methylated amorphous SiO2 (a model of SiOCH), with 2.8 Si-CH3 and 1.4 OH per nm², reaction CoCp(CO)2 → Co(C5H5)(CO)* + CO (CoCp(CO)2 = dicarbonyl(cyclopentadienyl)cobalt), 1.45 nm² cell, gas at 10 Pa | transition-state theory on ωB97M-V//r²SCAN+rVV10 (remark: r2SCAN+rVV10 missed its lab check on sticking probabilities; one patch of a glass that a learned potential made; the slab may have a lower form; with estimated vibrations) | log k (base 10, k in s⁻¹) for the surface reaction from the adsorbed state at 250 °C -4.3